Simulation summary

[DFT-HSE06] monoclinic Re3Tl2Se6 [C2/c, no. 15]: calculated band gap = 1.59 eV
[DFT-r2SCAN] orthorhombic NbScDy2O7 [Imma, no. 74]: formation energy = -3.62 eV per atom
[DFT-r2SCAN] orthorhombic SnRu2Th2C [Immm, no. 71]: density = 10.41 g/cm³, energy above competing phases = 112 meV/atom, cohesive energy = 6.31 eV/atom, states at Fermi level = 0.66 per eV per atom
[r2SCAN] ⅓ As + ⅓ CN + ⅓ NC on the C face of 3C-SiC(111) at +1.5% strain: ionisation potential = 9.92 eV, electron affinity = 8.31 eV